anatase TiO2 (space group I41/amd), Ni on Ti's site, charge -1, spin 1/2, about D2d symmetry, nucleus: Ti with 6 O at 1.93 to 2.03 Å, 2.99 Å from the atom with the most spin, mean of 4 alike / PBEsol on HSE06 geometries (remark: not checked against measurements) / quadrupole coupling constant eQV_zz/h for titanium-47 -4.83 MHz